DFT results

| formula | case | theory | remark | result |
|---|---|---|---|---|
| the gas-phase protolysis SiH2Cl2 + HBr → SiH2BrCl + HCl | - | transition-state theory with Eckart tunneling on ωB97M-V//ωB97X-D3(BJ) | this method missed its lab check on rates | log10 of the reaction probability per collision (100 °C, high-pressure limit) -23.9; log10 of the reaction probability per collision (200 °C, high-pressure limit) -19.6; log10 of the reaction probability per collision (300 °C, high-pressure limit) -16.7; log10 of the reaction probability per collision (400 °C, high-pressure limit) -14.7 |
| amorphous GeSe2 network | one HF molecule, at one cell's lowest site, centred 3.02 Å from the nearest atom of the undisturbed glass, closest contact H to Se 2.25 Å | rev-vdW-DF2 on r2SCAN+rVV10 geometries | not checked against measurements; a learned potential made the glass | solution energy (from the free gas, negative if bound) -0.40 eV |